Calculated properties

HSE06 with spin-orbit coupling, on the junction's k-mesh run on tetragonal Ag2MgSe4Si (I-4), donors: 10, acceptors: 10, bias: 0.3 finished: computed band gap of the junction's crystal, with spin-orbit coupling = 2.15 eV
HSE06 with spin-orbit coupling, on the junction's k-mesh run on trigonal GeHISi (P3m1), donors: 10, acceptors: 10, bias: 0.3 finished: computed band gap of the junction's crystal, with spin-orbit coupling = 1.12 eV
HSE06 with spin-orbit coupling, on the junction's k-mesh run on tetragonal BiCaNaRb2Se (P4/nmm), donors: 10, acceptors: 10, bias: 0.3 finished: computed band gap of the junction's crystal, with spin-orbit coupling = 1.27 eV
HSE06 with spin-orbit coupling, on the junction's k-mesh run on orthorhombic As3GaIn2Mg3Se3 (Pmm2), donors: 5, acceptors: 5, bias: 0.3 finished: computed band gap of the junction's crystal, with spin-orbit coupling = 1.28 eV
HSE06 with spin-orbit coupling, on the junction's k-mesh run on tetragonal As4BeGeSnZn (I-4) finished: computed band gap of the junction's crystal, with spin-orbit coupling = 1.30 eV
HSE06 with spin-orbit coupling, on the junction's k-mesh run on tetragonal As4BeGaInSn (I-4) finished: computed band gap of the junction's crystal, with spin-orbit coupling = 1.08 eV
HSE06 with spin-orbit coupling, on the junction's k-mesh run on rhombohedral In2SSe (R3m), donors: 5, acceptors: 5, bias: 0.3 finished: computed band gap of the junction's crystal, with spin-orbit coupling = 1.46 eV